According to r2SCAN+rVV10, ordered PbSnSe$_{0.5}$STe$_{0.5}$ in #8 has a calculated band gap of 0.3 eV.